First-principles data

r²SCAN with HSE06 band edges run on ordered Hf0.25Zr0.75O2 (P1, #1), H_i, under the most favorable growth conditions for the defect finished: formation energy with Fermi level at valence band top (charge +1) = -1.88 eV, formation energy with Fermi level at valence band top (charge -1) = 5.87 eV